{"formula": "Fe10GaSn5", "sg": "No. 71", "xc": "SevenNet-l3i5 (machine-learned potential)", "remark": "doubtful: it relaxed to a cell whose proportions differ from the given one's by over 8%", "formation energy from the elements [eV/atom]": 0.0}
{"formula": "SrTe3", "sg": "P-421m", "xc": "HSE06 hybrid DFT", "remark": "doubtful: it includes the strain energy of another functional's geometry", "formation energy from the elements [eV/atom]": -0.9}
{"formula": "Y4CuAg3Se8", "sg": "No. 156", "xc": "r2SCAN meta-GGA", "formation energy from the elements [eV/atom]": -1.4}
{"formula": "ordered Cd0.5Mg0.25Zn0.25O", "sg": "No. 1", "xc": "r2SCAN meta-GGA", "formation energy from the elements [eV/atom]": -1.7}
{"formula": "ordered Sn0.25Ge0.75Se2", "sg": "No. 5", "xc": "SCAN", "remark": "doubtful: it includes the strain energy of another functional's geometry", "formation energy from the elements [eV/atom]": -0.3}
{"formula": "Au2Ag7Ga2", "sg": "No. 12", "xc": "DFT (PBEsol)", "formation energy from the elements [eV/atom]": 0.0}
{"formula": "ordered ZnGe0.5Si0.5As2", "sg": "No. 82", "xc": "PBEsol+D3(BJ)", "formation energy from the elements [eV/atom]": -0.1}
{"formula": "ordered Ta0.8Nb0.2W", "sg": "No. 123", "xc": "HSE06 hybrid DFT", "remark": "doubtful: it includes the strain energy of another functional's geometry", "formation energy from the elements [eV/atom]": -0.1}
{"formula": "ScTi4Ir5", "sg": "No. 123", "xc": "PET-OMAD-S (machine-learned potential)", "formation energy from the elements [eV/atom]": -0.9}
{"formula": "Co4Ag5Cu3", "sg": "No. 156", "xc": "r2SCAN meta-GGA", "remark": "doubtful: it includes the strain energy of another functional's geometry", "formation energy from the elements [eV/atom]": 0.2}
{"formula": "BaPb3Mg2F12", "sg": "No. 38", "xc": "SevenNet-0 (machine-learned potential)", "formation energy from the elements [eV/atom]": -3.0}
{"formula": "ordered Rb0.25K0.75InSbH", "sg": "No. 160", "xc": "PET-OMat-S (machine-learned potential)", "formation energy from the elements [eV/atom]": -0.3}